* amorphous SiO$_2$ with 4.1 OH/nm², band of the O-H stretch of OH bonded to Si (2 modes per cell) at the reacting site before the step O-H* + SiH3(NiPr2) → O-SiH3* + HNiPr2, A$_{cell}$ = 1.5 nm²: r2SCAN+rVV10 (remark: one small patch, and a learned potential made the glass) average length of the stretching bonds 0.960 angstrom, Cartesian force constant of the bonded pair projected onto the bond axis 50.7 eV/Å²
* CoSi (P2$_1$3, no. 198), Mg$_{\mathrm{Si}}$ center: r2SCAN meta-GGA (remark: not checked against measurements) relative formation energy of Mg (most stable site = 0) under extreme Co-rich conditions, at which a native defect forms at no energy cost 0.00 eV, relative formation energy of Mg (most stable site = 0) under extreme Si-rich conditions, at which a native defect forms at no energy cost 0.50 eV, relative formation energy of Mg (most stable site = 0) at chemical potentials midway between the two limits 0.00 eV
* Wulff-shaped particle of tetragonal (P42/nmc) Hf0.5Zr0.5O2, with water at a chemical potential of -1.5 eV from a free molecule's energy at 0 K, from bulk and surface energies alone: r2SCAN+rVV10 (remark: this method missed its lab check; rough under about 2 nm) equivalent sphere diameter below which it is more stable than the monoclinic (P21/c) phase (at that phase's density) 0.67 nm
* non-crystalline InGaZnO$_4$ formed by cooling at 270 kelvin per picosecond, O atom (bonded to 2 Ga and 2 Zn; 2.84 Å from the defect) at an O vacancy holding two H (charge 0; as two H on metals; the missing O was bonded to 3 Zn; nearest metals Zn at 1.6 Å, Zn at 2.1 Å, Zn at 2.3 Å, Zn at 3.1 Å and In at 3.7 Å): LAK on r2SCAN geometries (remark: such values missed their lab check; a learned potential made the glass) electric quadrupole coupling constant C_Q of the O-17 nucleus -2.73 MHz